DFT results

## rutile SnO2, Sn-site Tc (Tc_Sn), minimum-energy configuration at every charge state
r2SCAN results
remark: the supercell may bias an open shell's anisotropy; not checked against measurements
algebraically smallest eigenvalue of Pij, the elastic dipole tensor, in the +1 charge state with EF at the valence-band edge (positive if the crystal expands): -8.2 eV
intermediate principal value of the elastic dipole tensor (positive = expansive) for charge state +1, Fermi level at the VBM: -5.7 eV
P1 in the +1 charge state for EF = Ev (elastic dipole principal values ordered P1 ≥ P2 ≥ P3, positive for dilatation of the crystal): -3.6 eV

## cubic Sc2O3, vacancy–Zn defect pair (Va_Sc–Zn_Sc), minimum-energy geometry along the jump path
HSE06 results
remark: the pair may not be bound; a rival form or path lies close; not checked against measurements
algebraically smallest eigenvalue of Pij, the elastic dipole tensor, in the -4 charge state with EF at the valence-band edge (positive if the crystal expands): 11.9 eV
intermediate principal value of the elastic dipole tensor (positive = expansive) for charge state -4, Fermi level at the VBM: 12.9 eV
P1 in the -4 charge state for EF = Ev (elastic dipole principal values ordered P1 ≥ P2 ≥ P3, positive for dilatation of the crystal): 19.8 eV

## 4H-SiC, C–C defect pair (C_Si–C_Si), minimum-energy configuration at every charge state
DD-r2SCAN results
remark: the pair may not be bound; not checked against measurements
minimum principal component of the elastic dipole tensor for q = 0 (positive = expansive): -29.5 eV
intermediate eigenvalue of the elastic dipole tensor in charge state 0 (positive for lattice expansion): -28.1 eV
highest principal component of the elastic dipole tensor, P_max (charge state 0, positive for expansion of the host): -27.2 eV

## zinc blende GaP, Ni interstitial defect (Ni_i), minimum-energy geometry along the jump path
DD-r2SCAN results
remark: not checked against measurements
minimum principal component of the elastic dipole tensor for q = 0 (positive = expansive): 2.5 eV
intermediate eigenvalue of the elastic dipole tensor in charge state 0 (positive for lattice expansion): 2.5 eV
highest principal component of the elastic dipole tensor, P_max (charge state 0, positive for expansion of the host): 4.9 eV

## MgO (Fm-3m), interstitial Pd, in the lowest form on its migration path
HSE06 results
remark: not checked against measurements
minimum principal component of the elastic dipole tensor for q = 0 (positive = expansive): 22.5 eV
intermediate eigenvalue of the elastic dipole tensor in charge state 0 (positive for lattice expansion): 35.1 eV
highest principal component of the elastic dipole tensor, P_max (charge state 0, positive for expansion of the host): 43.9 eV

## cubic Y2O3 (Ia-3), Sc on Y's site next to a vacancy of Y, in the lowest form on its migration path
PBEsol results
remark: a rival form or path lies close; not checked against measurements
algebraically smallest eigenvalue of Pij, the elastic dipole tensor, in the -3 charge state with EF at the valence-band edge (positive if the crystal expands): 0.9 eV
intermediate principal value of the elastic dipole tensor (positive = expansive) for charge state -3, Fermi level at the VBM: 2.6 eV
P1 in the -3 charge state for EF = Ev (elastic dipole principal values ordered P1 ≥ P2 ≥ P3, positive for dilatation of the crystal): 11.9 eV

## ZB InP, Sn–O defect pair (Sn_In–O_P), minimum-energy configuration at every charge state
HSE06 results
minimum principal component of the elastic dipole tensor for q = 0 (positive = expansive): -11.3 eV
intermediate eigenvalue of the elastic dipole tensor in charge state 0 (positive for lattice expansion): -11.3 eV
highest principal component of the elastic dipole tensor, P_max (charge state 0, positive for expansion of the host): 2.2 eV

## α-Al2O3 (R-3c), vacancy–Ga defect pair (Va_O–Ga_Al), minimum-energy configuration at every charge state
HSE06 results
remark: the supercell may bias an open shell's anisotropy; not checked against measurements
algebraically smallest eigenvalue of Pij, the elastic dipole tensor, in the -1 charge state with EF at the valence-band edge (positive if the crystal expands): 4.5 eV
intermediate principal value of the elastic dipole tensor (positive = expansive) for charge state -1, Fermi level at the VBM: 7.3 eV
P1 in the -1 charge state for EF = Ev (elastic dipole principal values ordered P1 ≥ P2 ≥ P3, positive for dilatation of the crystal): 18.4 eV

## zinc blende GaAs (F-43m), Sn–Si defect pair (Sn_Ga–Si_As), minimum-energy configuration at every charge state
DD-r2SCAN results
minimum principal component of the elastic dipole tensor for q = 0 (positive = expansive): 4.4 eV
intermediate eigenvalue of the elastic dipole tensor in charge state 0 (positive for lattice expansion): 4.4 eV
highest principal component of the elastic dipole tensor, P_max (charge state 0, positive for expansion of the host): 4.7 eV

## CuAu-I ordered InGaAs2 (P-4m2), Nb on Ga's site, an ordered alloy, in its lowest form at each charge
HSE06 results
remark: not checked against measurements
minimum principal component of the elastic dipole tensor for q = 0 (positive = expansive): 2.3 eV
intermediate eigenvalue of the elastic dipole tensor in charge state 0 (positive for lattice expansion): 3.4 eV
highest principal component of the elastic dipole tensor, P_max (charge state 0, positive for expansion of the host): 3.4 eV

## w-AlN, S–Ge defect pair (S_N–Ge_Al), minimum-energy configuration at every charge state
DD-r2SCAN results
remark: not checked against measurements
minimum principal component of the elastic dipole tensor for q = 0 (positive = expansive): 21.6 eV
intermediate eigenvalue of the elastic dipole tensor in charge state 0 (positive for lattice expansion): 21.9 eV
highest principal component of the elastic dipole tensor, P_max (charge state 0, positive for expansion of the host): 27.0 eV

## wurtzite GaN (P63mc), Ca on Ga's site next to a vacancy of N, in its lowest form at each charge
HSE06 results
remark: not checked against measurements
algebraically smallest eigenvalue of Pij, the elastic dipole tensor, in the +1 charge state with EF at the valence-band edge (positive if the crystal expands): 10.5 eV
intermediate principal value of the elastic dipole tensor (positive = expansive) for charge state +1, Fermi level at the VBM: 15.0 eV
P1 in the +1 charge state for EF = Ev (elastic dipole principal values ordered P1 ≥ P2 ≥ P3, positive for dilatation of the crystal): 16.6 eV

## monoclinic ZrO2 (P2_1/c), O–Ta defect pair (O_i–Ta_Zr), minimum-energy configuration at every charge state
DD-r2SCAN results
remark: not checked against measurements
algebraically smallest eigenvalue of Pij, the elastic dipole tensor, in the -1 charge state with EF at the valence-band edge (positive if the crystal expands): -8.1 eV
intermediate principal value of the elastic dipole tensor (positive = expansive) for charge state -1, Fermi level at the VBM: -5.8 eV
P1 in the -1 charge state for EF = Ev (elastic dipole principal values ordered P1 ≥ P2 ≥ P3, positive for dilatation of the crystal): 3.4 eV

## beta-Ga2O3, Sn–Li defect pair (Sn_Ga–Li_Ga), minimum-energy configuration at every charge state
HSEsol results
remark: the supercell may bias an open shell's anisotropy; not checked against measurements
minimum principal component of the elastic dipole tensor for q = 0 (positive = expansive): 7.1 eV
intermediate eigenvalue of the elastic dipole tensor in charge state 0 (positive for lattice expansion): 10.3 eV
highest principal component of the elastic dipole tensor, P_max (charge state 0, positive for expansion of the host): 11.6 eV

## m-HfO2, Y–N defect pair (Y_Hf–N_O), minimum-energy configuration at every charge state
r2SCAN results
remark: the supercell may bias an open shell's anisotropy; not checked against measurements
algebraically smallest eigenvalue of Pij, the elastic dipole tensor, in the +3 charge state with EF at the valence-band edge (positive if the crystal expands): 10.5 eV
intermediate principal value of the elastic dipole tensor (positive = expansive) for charge state +3, Fermi level at the VBM: 18.9 eV
P1 in the +3 charge state for EF = Ev (elastic dipole principal values ordered P1 ≥ P2 ≥ P3, positive for dilatation of the crystal): 23.3 eV

## BN (F-43m), Mo interstitial defect (Mo_i), minimum-energy geometry along the jump path
PBEsol results
remark: a rival form or path lies close; not checked against measurements
algebraically smallest eigenvalue of Pij, the elastic dipole tensor, in the +2 charge state with EF at the valence-band edge (positive if the crystal expands): 25.5 eV
intermediate principal value of the elastic dipole tensor (positive = expansive) for charge state +2, Fermi level at the VBM: 39.9 eV
P1 in the +2 charge state for EF = Ev (elastic dipole principal values ordered P1 ≥ P2 ≥ P3, positive for dilatation of the crystal): 109.2 eV

## α-quartz SiO2, Ga–Ga defect pair (Ga_Si–Ga_Si), minimum-energy configuration at every charge state
DD-r2SCAN results
remark: the supercell may bias an open shell's anisotropy; not checked against measurements
algebraically smallest eigenvalue of Pij, the elastic dipole tensor, in the -1 charge state with EF at the valence-band edge (positive if the crystal expands): 1.5 eV
intermediate principal value of the elastic dipole tensor (positive = expansive) for charge state -1, Fermi level at the VBM: 3.2 eV
P1 in the -1 charge state for EF = Ev (elastic dipole principal values ordered P1 ≥ P2 ≥ P3, positive for dilatation of the crystal): 8.0 eV

## hafnon (HfSiO4), Ti–Al defect pair (Ti_Hf–Al_Si), minimum-energy configuration at every charge state
DD-r2SCAN results
remark: the supercell may bias an open shell's anisotropy; not checked against measurements
algebraically smallest eigenvalue of Pij, the elastic dipole tensor, in the +1 charge state with EF at the valence-band edge (positive if the crystal expands): -5.5 eV
intermediate principal value of the elastic dipole tensor (positive = expansive) for charge state +1, Fermi level at the VBM: -2.1 eV
P1 in the +1 charge state for EF = Ev (elastic dipole principal values ordered P1 ≥ P2 ≥ P3, positive for dilatation of the crystal): 5.8 eV

## c-In2O3, Zn–W defect pair (Zn_In–W_In), minimum-energy configuration at every charge state
r2SCAN results
remark: not checked against measurements
algebraically smallest eigenvalue of Pij, the elastic dipole tensor, in the +2 charge state with EF at the valence-band edge (positive if the crystal expands): -6.4 eV
intermediate principal value of the elastic dipole tensor (positive = expansive) for charge state +2, Fermi level at the VBM: -4.4 eV
P1 in the +2 charge state for EF = Ev (elastic dipole principal values ordered P1 ≥ P2 ≥ P3, positive for dilatation of the crystal): -2.0 eV

## B4 ZnO, N–In defect pair (N_O–In_Zn), minimum-energy configuration at every charge state
DD-r2SCAN results
remark: not checked against measurements
algebraically smallest eigenvalue of Pij, the elastic dipole tensor, in the +1 charge state with EF at the valence-band edge (positive if the crystal expands): 6.3 eV
intermediate principal value of the elastic dipole tensor (positive = expansive) for charge state +1, Fermi level at the VBM: 11.3 eV
P1 in the +1 charge state for EF = Ev (elastic dipole principal values ordered P1 ≥ P2 ≥ P3, positive for dilatation of the crystal): 11.9 eV

## zircon-type ZrSiO4, H–P defect pair (H_i–P_Si), minimum-energy configuration at every charge state
HSE06 results
remark: the pair may not be bound; not checked against measurements
algebraically smallest eigenvalue of Pij, the elastic dipole tensor, in the +2 charge state with EF at the valence-band edge (positive if the crystal expands): -1.3 eV
intermediate principal value of the elastic dipole tensor (positive = expansive) for charge state +2, Fermi level at the VBM: -0.2 eV
P1 in the +2 charge state for EF = Ev (elastic dipole principal values ordered P1 ≥ P2 ≥ P3, positive for dilatation of the crystal): 5.5 eV

## ZnTe (F-43m), H–Cl defect pair (H_i–Cl_Te), minimum-energy configuration at every charge state
HSE06 results
remark: not checked against measurements
minimum principal component of the elastic dipole tensor for q = 0 (positive = expansive): -5.1 eV
intermediate eigenvalue of the elastic dipole tensor in charge state 0 (positive for lattice expansion): -0.3 eV
highest principal component of the elastic dipole tensor, P_max (charge state 0, positive for expansion of the host): 3.2 eV

## beta-Si3N4 (P63/m), C on N's site next to Mg on Si's site, in its lowest form at each charge
HSE06 results
remark: the supercell may bias an open shell's anisotropy; not checked against measurements
minimum principal component of the elastic dipole tensor for q = 0 (positive = expansive): 3.7 eV
intermediate eigenvalue of the elastic dipole tensor in charge state 0 (positive for lattice expansion): 16.4 eV
highest principal component of the elastic dipole tensor, P_max (charge state 0, positive for expansion of the host): 24.5 eV

## hcp Co (P63/mmc), Pd on Co's site next to a vacancy of Co, in the lowest form on its migration path
PBEsol results
remark: a rival form or path lies close; the same calculation in RPBE missed its lab check
algebraically smallest eigenvalue of Pij, the elastic dipole tensor (positive if the crystal expands): 0.1 eV
second-largest principal component of the elastic dipole tensor (positive if the defect expands the lattice): 2.0 eV
P1 (elastic dipole principal values ordered P1 ≥ P2 ≥ P3, positive for dilatation of the crystal): 4.5 eV